Computed values

Q: What does HISS give for an O vacancy holding one H in amorphous In-Y oxide (In:Y = 5:1) (remark: a learned potential made the glass; not checked against measurements; some of its traps are shallow in r2SCAN, and may ionise in a larger cell)?
A: The transition energy E(+1/-1), standard deviation over sites is 0.27 eV and the standard deviation among sites of the charge-state transition level (+1/-1), after any energetically downhill hop in either charge state is 0.24 eV.